DFT results

Nb [Im-3m], (112)[-1-11] shear loading, all other σij = 0 by r2SCAN meta-GGA => shear modulus (at small strain) 24.2 GPa
gas-phase reaction SnCp2 + H2O → SnCp(OH) + CpH by ωB97M(2)//PBE0-D3(BJ) (remark: not checked against measurements; the barrier from the reactants' complex may be much higher) => activation enthalpy at 298 K (one step, from separated reactants) 52.0 kJ/mol
gas-phase reaction MoF3 → MoF2 + F by a collision-limit estimate on ωB97M-V//PBE0-D3(BJ) (remark: not checked against measurements) => log10 of an upper bound on the high-pressure rate constant in s⁻¹ (200 °C) -41.1, log10 of an upper bound on the high-pressure rate constant in s⁻¹ (300 °C) -31.0, log10 of an upper bound on the high-pressure rate constant in s⁻¹ (400 °C) -23.8
ZnO in the P63mc structure containing 8.8×10²⁰ niobium impurities per cubic centimeter on 2.08% of the zinc lattice positions, periodic array of neutral dopants, at the undoped r2SCAN lattice, site symmetry m, no spin-orbit coupling by LAK on r²SCAN geometries (remark: not checked against measurements; another form is close in energy, and other methods may prefer it; the Fermi level is uncertain) => Fermi level above the conduction band edge 1.407 eV